Calculated properties

monoclinic Na2HfO3 (C2/m) by r2SCAN => shear modulus of elasticity 62 GPa, modulus of elasticity 153 GPa
rhombohedral LaBiFe2O6 (R3) by r2SCAN+U => D_calc 7.50 g cm⁻³, energy relative to competing phases 14 meV atom⁻¹